Calculated properties

Q: What does DD-r2SCAN give for substitutional phosphorus on the hafnium site in monoclinic hafnium oxide [P2₁/c, no. 14] (total spin moment of 1 μB in the 0 charge state and 0 μB in the -1 charge state) (remark: one charge is never the lowest (negative U); such values missed their lab check)?
A: The vertical transition energy for radiative electron capture, initial charge state 0 is 1.88 eV and the vertical optical ionization energy, electron to the conduction band, initial charge state -1 is 4.68 eV.